Simulation summary

With RPBE, we obtain for Mo/Al(111) (single adatom, 3% biaxial tensile strain) (remark: not checked against measurements; functionals disagree on its spin) an E<sub>d</sub> (hopping, easiest direction) of 0.689 eV and a barrier for replacement of a surface-layer atom by the adatom (exchange process) of 0.106 eV.
Calculations on an individual V atom on the (100) surface of Pd with DFT-PBEsol (remark: the same calculation in r2SCAN+rVV10 missed its lab check on barriers; the adatom is metastable, as it's lower once it enters or rearranges the surface) yield an E<sub>d</sub> (hopping, easiest direction) of 1.603 eV and a barrier for replacement of a surface-layer atom by the adatom (exchange process) of 0.209 eV.
Calculations on a lone Pt adatom on 1.5% biaxially compressed Rh(111) with r2SCAN+rVV10 (remark: not checked against measurements; the slab's magnetism may be an artefact) yield an E<sub>d</sub> (hopping, easiest direction) of 0.201 eV.
With rev-vdW-DF2, we obtain for one cobalt atom adsorbed on the bare (0001) face of β-phase Si<sub>3</sub>N<sub>4</sub> (remark: the same calculation in r2SCAN+rVV10 missed its lab check on barriers; the adatom is metastable, as it's lower once it enters or rearranges the surface; the surface is metastable, as it has a lower form) an E<sub>d</sub> (hopping, easiest direction) of 1.479 eV.
Calculations on a manganese adatom on niobium (100) with DFT-PBEsol (remark: the same calculation in r2SCAN+rVV10 missed its lab check on barriers; functionals disagree on its spin) yield an E<sub>d</sub> (hopping, easiest direction) of 1.115 eV and a barrier for replacement of a surface-layer atom by the adatom (exchange process) of 1.600 eV.
With HSE06//r2SCAN+rVV10, we obtain for an isolated S adatom on a 1T-HfS<sub>2</sub> monolayer (remark: the same calculation in r2SCAN+rVV10 missed its lab check on barriers) an E<sub>d</sub> (hopping, easiest direction) of 0.675 eV.
Calculations on an individual V atom on the (100) surface of W with DFT-PBEsol (remark: the same calculation in r2SCAN+rVV10 missed its lab check on barriers) yield an E<sub>d</sub> (hopping, easiest direction) of 1.342 eV, a second-lowest directional hopping barrier for surface diffusion of 2.001 eV and a barrier for replacement of a surface-layer atom by the adatom (exchange process) of 2.035 eV.
With DFT-PBEsol, we obtain for a single Os adatom on Ag(111) (remark: the same calculation in r2SCAN+rVV10 missed its lab check on barriers) an E<sub>d</sub> (hopping, easiest direction) of 0.036 eV.